Simulation summary

formula, space group, case, method, result
GeSi₂, I4₁/amd, external pressure of 1.5 GPa, DFT-LDA, calculated band gap 0.32 eV
ZnGaAlS2O2, C2, -, r²SCAN, electron band mass 0.31 m_e
HfV₂N, P4/nmm, using the TiV₂N cell parameters, r²SCAN, average nearest-neighbour interatomic distance 2.198 angstrom; avg. NN distance at the Hf site (5 neighbors) 2.166 angstrom
SrLa₂AlC, P4/mmm, -, HSE, average volume per atom 29.0 Å³/atom
β-MoNi₄, -, -, PET-OMAD-S (machine-learned potential), bulk modulus K 230 GPa
Li3NbS3Te, R3m, -1% biaxial strain in the (0001) plane, PBEsol+DMFT, maximum long-time d-shell magnetic moment in the paramagnetic phase 0.000 μ_B; largest instantaneous d-electron local moment 1.668 μ_B
Rh₃Pt₃Au₂Zn₄, I4/mmm, -, HSE, average volume per atom 14.5 Å³/atom
SrMgAl, P4/nmm, -, rev-vdW-DF2, average volume per atom 29.0 Å³/atom